rVV10 predicts that Tl$_{3}$Ga$_{3}$SeS$_{2}$Te$_{3}$ in #1 (at 3 GPa) has a largest S–ligand distance in the first coordination shell of 2.287 Å and a ΔV/V$_{0}$ of -14.44 %.